DFT results

compound  system  functional  remark  result
reduced-density amorphous InGaZnO4 (ρ = 4.75 g cm⁻³)  O atom (bonded to 1 In, 1 Ga and 1 Zn; 2.89 Å from the defect) at an O vacancy (charge 0; the missing O was bonded to 2 In and 1 Ga; nearest metals In at 1.5 Å, Ga at 1.7 Å, Zn at 2.5 Å, In at 2.7 Å and Ga at 3.0 Å)  r2SCAN  such values missed their lab check; a learned potential made the glass; includes a lasting rearrangement of the glass  ¹⁷O quadrupolar coupling constant C_Q -3.08 MHz; EFG tensor asymmetry 0.82
amorphous Ga-Zn mixed oxide with a molar Ga-to-Zn ratio of 5:1  O atom (bonded to 2 Ga and 1 Zn; 3.39 Å from the defect) at an O vacancy holding one H (charge +1; as H on metal; the missing O was bonded to 3 Ga and 1 Zn; nearest metals Ga at 1.7 Å, Ga at 2.1 Å, Ga at 2.3 Å, Zn at 2.8 Å and Ga at 3.5 Å)  HSE06 on r2SCAN geometries  such values missed their lab check; a learned potential made the glass  ¹⁷O quadrupolar coupling constant C_Q 5.84 MHz
non-crystalline In–Ga–Zn oxide with [In]:[Ga]:[Zn] = 1:2:1  O atom (bonded to 2 Ga and 1 Zn; to 3 Ga and 1 Zn without the defect; 1.68 Å from the defect) at an O vacancy with two H 2.2 and 4.7 Å away (charge +2; as one H on metal and a hydroxyl; the missing O was bonded to 2 In, 1 Ga and 1 Zn; the metals nearest to the vacant site are Zn at 2.0 Å, Ga at 2.1 Å, In at 2.5 Å, In at 2.9 Å and Ga at 3.2 Å)  LAK on r2SCAN geometries  such values missed their lab check; a learned potential made the glass  ¹⁷O quadrupolar coupling constant C_Q 5.49 MHz
non-crystalline In–Ga–Zn oxide with [In]:[Ga]:[Zn] = 3:2:1  O atom (bonded to 2 Ga and 1 Zn at 1.81 to 2.03 Å), non-defective cell, melt-quench realization 8  LAK on r2SCAN geometries  such values missed their lab check; a learned potential made the glass  ¹⁷O quadrupolar coupling constant C_Q 4.85 MHz
amorphous In-Ga oxide (In:Ga = 1:5)  O atom (bonded to 3 Ga; 2.52 Å from the defect) at an O vacancy holding one H (charge -1; as H on metal; the missing O was bonded to 1 In and 2 Ga; nearest metals Ga at 1.3 Å, Ga at 1.8 Å, In at 2.4 Å, Ga at 3.1 Å and Ga at 3.6 Å)  HSE06 on r2SCAN geometries  such values missed their lab check; a learned potential made the glass; the structure isn't a minimum in HSE06; it may ionize in a larger cell; metals trap two of the electrons, and in HSE06 such forms are almost never as stable as charge +1  ¹⁷O quadrupolar coupling constant C_Q 4.45 MHz
non-crystalline In–Ga–Zn oxide with [In]:[Ga]:[Zn] = 2:1:3  O atom (bonded to 2 In and 1 Zn; 3.29 Å from the defect) at an O vacancy holding two H (charge +2; as one H on metal and a hydroxyl; the missing O was bonded to 4 In; nearest metals In at 2.2 Å, In at 2.2 Å, In at 2.5 Å, Zn at 3.0 Å and In at 3.1 Å)  r2SCAN  such values missed their lab check; a learned potential made the glass; includes a lasting rearrangement of the glass  ¹⁷O quadrupolar coupling constant C_Q 4.65 MHz; EFG tensor asymmetry 0.60
amorphous Ga-Zn mixed oxide with a molar Ga-to-Zn ratio of 2:1  O atom (neighbours Ga at 1.86 Å (which has 4 O), Ga at 1.87 Å (4 O), Zn at 1.98 Å (4 O); 2.4 Å from the defect) at an O vacancy (charge +2; the missing O was bonded to 2 Ga and 1 Zn; nearest metals Zn at 1.7 Å, Ga at 2.2 Å, Ga at 2.6 Å, Ga at 3.1 Å and Zn at 3.1 Å)  LAK on r2SCAN geometries  such values missed their lab check; a learned potential made the glass; includes a lasting rearrangement of the glass  ¹⁷O quadrupolar coupling constant C_Q 5.23 MHz; EFG tensor asymmetry 0.61
amorphous Ga-Zn mixed oxide with a molar Ga-to-Zn ratio of 1:2  O atom (bonded to 4 Zn at 1.87 to 2.32 Å), non-defective cell, melt-quench realization 6  LAK on r2SCAN geometries  such values missed their lab check; a learned potential made the glass  ¹⁷O quadrupolar coupling constant C_Q 3.64 MHz
amorphous In-Ga mixed oxide with a molar In-to-Ga ratio of 1:2  O atom (bonded to 2 In and 1 Ga; 2.78 Å from the defect) at interstitial H (charge +1; as a hydroxyl; nearest metals Ga at 2.4 Å, In at 2.8 Å, Ga at 2.8 Å, In at 3.0 Å and Ga at 3.1 Å)  r2SCAN  such values missed their lab check; a learned potential made the glass  ¹⁷O quadrupolar coupling constant C_Q 5.91 MHz; EFG tensor asymmetry 0.44
non-crystalline In2O3  O atom (bonded to 4 In at 2.09 to 2.26 Å), non-defective cell, melt-quench realization 6  r2SCAN with semicore states  such values missed their lab check; a learned potential made the glass  ¹⁷O quadrupolar coupling constant C_Q 2.15 MHz
amorphous In-Zn mixed oxide with a molar In-to-Zn ratio of 5:1  O atom (bonded to 3 In and 1 Zn; 3.03 Å from the defect) at an O vacancy holding two H (charge 0; as two H on metals; the missing O was bonded to 3 In; nearest metals In at 1.8 Å, In at 2.3 Å, In at 2.4 Å, In at 3.1 Å and In at 3.3 Å)  HSE06 on r2SCAN geometries  such values missed their lab check; a learned potential made the glass  ¹⁷O quadrupolar coupling constant C_Q 2.06 MHz
non-crystalline Ga2O3  O atom (bonded to 3 Ga; 3.77 Å from the defect) at an O vacancy holding one H (charge -1; as H on metal; the missing O was bonded to 3 Ga; nearest metals Ga at 1.9 Å, Ga at 2.0 Å, Ga at 2.2 Å, Ga at 3.0 Å and Ga at 3.2 Å)  r2SCAN  such values missed their lab check; a learned potential made the glass; metals trap two of the electrons  ¹⁷O quadrupolar coupling constant C_Q 3.87 MHz; EFG tensor asymmetry 0.79
amorphous In-Ga mixed oxide with a molar In-to-Ga ratio of 2:1  O atom (bonded to 2 In and 1 Ga; to 3 In and 1 Ga without the defect; 3.78 Å from the defect) at an O vacancy with one H 4.3 Å away (charge -1; as H on metal; the missing O was bonded to 2 In and 1 Ga; the metals nearest to the vacant site are In at 1.8 Å, In at 2.0 Å, In at 2.2 Å, In at 2.3 Å and In at 3.8 Å)  LAK on r2SCAN geometries  such values missed their lab check; a learned potential made the glass; it may ionize in a larger cell; metals trap two of the electrons, and in HSE06 such forms are almost never as stable as charge +1  ¹⁷O quadrupolar coupling constant C_Q 4.22 MHz
amorphous Ga-Zn mixed oxide with a molar Ga-to-Zn ratio of 1:5  O atom (bonded to 1 Ga and 2 Zn; 3.14 Å from the defect) at an O vacancy holding one H (charge +1; as H on metal; the missing O was bonded to 1 Ga and 3 Zn; nearest metals Ga at 1.8 Å, Zn at 2.1 Å, Zn at 2.6 Å, Zn at 2.8 Å and Ga at 3.2 Å)  r2SCAN  such values missed their lab check; a learned potential made the glass  ¹⁷O quadrupolar coupling constant C_Q 3.62 MHz; EFG tensor asymmetry 0.67
amorphous In-Zn mixed oxide with a molar In-to-Zn ratio of 2:1  O atom (bonded to 3 In; 1.81 Å from the defect) at interstitial H (charge +1; as a hydroxyl; nearest metals Zn at 2.4 Å, In at 2.6 Å, In at 2.8 Å, In at 2.9 Å and In at 3.0 Å)  LAK on r2SCAN geometries  such values missed their lab check; a learned potential made the glass; the structure isn't a minimum in HSE06  ¹⁷O quadrupolar coupling constant C_Q 4.52 MHz
amorphous In-Ga-Zn oxide (In:Ga:Zn = 1:4:1)  O atom (bonded to 1 In and 2 Ga; 2.96 Å from the defect) at an O vacancy holding two H (charge +2; as one H on metal and a hydroxyl; the missing O was bonded to 1 In, 1 Ga and 1 Zn; nearest metals Ga at 2.0 Å, In at 2.2 Å, Zn at 2.2 Å, Ga at 3.2 Å and Ga at 3.8 Å)  r2SCAN  such values missed their lab check; a learned potential made the glass  ¹⁷O quadrupolar coupling constant C_Q 5.19 MHz; EFG tensor asymmetry 0.88
amorphous In-Zn mixed oxide with a molar In-to-Zn ratio of 1:1  O atom (bonded to 2 In and 2 Zn; 3.88 Å from the defect) at an O vacancy (charge +2; the missing O was bonded to 2 In and 2 Zn; nearest metals Zn at 2.4 Å, In at 2.5 Å, Zn at 2.7 Å, In at 2.8 Å and Zn at 2.9 Å)  r2SCAN  such values missed their lab check; a learned potential made the glass  ¹⁷O quadrupolar coupling constant C_Q -2.98 MHz; EFG tensor asymmetry 0.56
amorphous In-Zn mixed oxide with a molar In-to-Zn ratio of 1:2  O atom (bonded to 2 In and 2 Zn at 1.92 to 2.23 Å), non-defective cell, melt-quench realization 4  r2SCAN with semicore states  such values missed their lab check; a learned potential made the glass  ¹⁷O quadrupolar coupling constant C_Q -1.66 MHz
amorphous In-Ga-Zn oxide (In:Ga:Zn = 5:1:3)  O atom (bonded to 3 In; 1.46 Å from the defect) at interstitial H (charge +1; as a hydroxyl; nearest metals In at 2.6 Å, In at 2.6 Å, In at 2.7 Å, In at 2.7 Å and In at 2.8 Å)  r2SCAN  such values missed their lab check; a learned potential made the glass; the sign means little, as η is near 1  ¹⁷O quadrupolar coupling constant C_Q 2.22 MHz; EFG tensor asymmetry 0.94
amorphous In-Zn oxide (In:Zn = 1:5)  O atom (bonded to 4 Zn at 1.92 to 2.16 Å), defect-free, quenched sample 3  r2SCAN with semicore states  such values missed their lab check; a learned potential made the glass  ¹⁷O quadrupolar coupling constant C_Q 2.76 MHz
non-crystalline In–Ga–Zn oxide with [In]:[Ga]:[Zn] = 2:3:1  O atom (bonded to 2 In and 2 Ga; 2.73 Å from the defect) at interstitial H (charge -1; as H on metal; nearest metals Ga at 1.5 Å, Ga at 2.4 Å, Ga at 2.8 Å, Ga at 3.1 Å and Ga at 3.3 Å)  r2SCAN  such values missed their lab check; a learned potential made the glass; usually not the lowest form at this charge; includes a lasting rearrangement of the glass  ¹⁷O quadrupolar coupling constant C_Q 1.61 MHz; EFG tensor asymmetry 0.77
amorphous In-Ga mixed oxide with a molar In-to-Ga ratio of 1:1  O atom (bonded to 2 In and 2 Ga at 1.94 to 2.24 Å), non-defective cell, melt-quench realization 5  r2SCAN with semicore states  such values missed their lab check; a learned potential made the glass  ¹⁷O quadrupolar coupling constant C_Q 3.39 MHz
amorphous Ga-Zn mixed oxide with a molar Ga-to-Zn ratio of 1:1  O atom (bonded to 2 Ga and 1 Zn at 1.81 to 2.09 Å), non-defective cell, melt-quench realization 4  LAK on r2SCAN geometries  such values missed their lab check; a learned potential made the glass; the sign means little, as η is near 1  ¹⁷O quadrupolar coupling constant C_Q -4.12 MHz